First-principles data

When CdAsP (space group I212121) (temperature: 300) is calculated with Boltzmann equation in PET-MAD, on a structure that the potential relaxed and DFT didn't, the share of the lattice thermal conductivity that is tunnelling between modes at 300 K by the Boltzmann equation in a learned potential is 2.00 %, the share of the heat-carrying phonons' scattering that is by four-phonon collisions at 300 K by the Boltzmann equation in a learned potential is 7.0 %, the free path beyond which half of the heat is carried at 300 K by the Boltzmann equation in a learned potential is 51.1 nm, the lattice thermal conductivity along a at 300 K by the Boltzmann equation in a learned potential is 2.75 W/(m K), the lattice thermal conductivity along b at 300 K by the Boltzmann equation in a learned potential is 3.22 W/(m K) and the lattice thermal conductivity along c at 300 K by the Boltzmann equation in a learned potential is 4.83 W/(m K).
We ran r²SCAN+rVV10 on In4Sn (space group I4/m) and found that its plasma frequency along a is 9.98 eV, its plasma frequency along b is 9.98 eV, its plasma frequency along c is 9.08 eV and its highest plasma frequency of any direction is 9.98 eV.
When orthorhombic SrGe₂O₅ (space group Pbam) is calculated with HSE06 hybrid DFT, the calculated band gap is 4.17 eV.
We ran the Bethe-Salpeter equation for an X-ray absorption spectrum (on r²SCAN's bands) on SbNOF6 (space group P-1) and found that its cross-section at the first peak of the O K edge by the Bethe-Salpeter equation is 9.95 Mb.
When monoclinic Pd₂Cu₃ (space group C2/m) is calculated with phonons alone in r²SCAN, at 300 K, the mean free path of electrons at 300 K is 42.8 nm.
When WRuOs6 (space group P-6m2) is calculated with r2SCAN meta-GGA, the bulk modulus is 400 GPa.
When V3Mn15Fe3Si7 (space group R3) is calculated with r2SCAN meta-GGA, the density is 7.16 g/cm³, the energy above competing phases is 39 meV/atom, the cohesive energy is 4.20 eV/atom and the states at Fermi level is 0.34 per eV per atom.
When rhombohedral ScZrCN (space group R3m) is calculated with r2SCAN meta-GGA, the resistivity at 300 K of a square wire 8 nm wide in r2SCAN is 111.4 μΩ cm.
We ran r2SCAN meta-GGA on TiTaC2 (space group P63/mmc) and found that its bulk modulus is 297 GPa.
We ran r²SCAN+U with independent particles and r²SCAN+U's gap, at long wavelengths on rhombohedral FeGaRh₂O₆ (space group R3) and found that its long-wave birefringence by independent particles is 0.045 and its long-wave refractive index by independent particles is 2.87.
We ran HSE06 hybrid DFT on orthorhombic CdTe₂ (space group Pnnm) and found that its calculated least direct gap is 0.80 eV.
When the (101) surface of PbTb5Te5 (space group C2/m) is calculated with r²SCAN+rVV10, the work function is 3.67 eV.
We ran r2SCAN meta-GGA on tetragonal MnFeCo₄AlSi (space group P4/mmm) and found that its volume is 11.1 Å³ per atom.
When trigonal Au₇InGa₃Rh₃O₁₄ (space group P-3) is calculated with r2SCAN meta-GGA, the lattice thermal conductivity in its best direction at 300 K by the Boltzmann equation in r2SCAN is 17.42 W/(m K) and the share of the lattice thermal conductivity in r2SCAN at 300 K that is left in grains of 50 nm is 42 %.
When TiRhBi (space group F-43m) is calculated with HSE06 hybrid DFT, the calculated band gap is 1.28 eV.
When the cubic double perovskite Sr₂AlNbO₆(311) surface is calculated with r2SCAN meta-GGA (remark: may be polar), the surface energy is 2.37 J/m².
When rhombohedral HgIn (space group R-3m) is calculated with G0W0@r²SCAN, the lifetime of electrons at 2 eV by G0W0 is 13.0 fs, the inelastic mean free path of electrons at 2 eV by G0W0 is 20.0 nm, the inelastic mean free path of electrons at 5 eV by G0W0 is 3.8 nm, the lifetime of holes at 2 eV by G0W0 is 10.1 fs and the inelastic mean free path of holes at 2 eV by G0W0 is 13.4 nm.
We ran HSE06+D3 on LiAgInAlSe4 (space group I-4) and found that its energy of formation is -0.86 eV per atom.
When tetragonal ScAg₃ (space group I4/mmm) is calculated with G0W0@r²SCAN, the lifetime of electrons at 2 eV by G0W0 is 3.2 fs, the inelastic mean free path of electrons at 2 eV by G0W0 is 0.7 nm, the inelastic mean free path of electrons at 5 eV by G0W0 is 0.4 nm, the lifetime of holes at 2 eV by G0W0 is 5.0 fs and the inelastic mean free path of holes at 2 eV by G0W0 is 4.3 nm.
We ran r2SCAN meta-GGA on the WC-type RuB(11-21) surface and found that its surface energy is 2.84 J/m².
When tetragonal CaCuTeF (space group P4/nmm) is calculated with r2SCAN meta-GGA, the volume is 18.8 Å³ per atom.
When monoclinic Na₂LiSi₃ (space group C2/c) is calculated with r2SCAN meta-GGA, the volume is 21.9 Å³ per atom.
We ran r2SCAN meta-GGA on triclinic Rb₄Bi₃SbF₁₆ (space group P1) (nonmagnetic calculation) and found that its volume is 16.7 Å³ per atom.
We ran r2SCAN meta-GGA on hexagonal SrGaSn (space group P6₃/mmc) and found that its net moment is 0.00 μB per atom.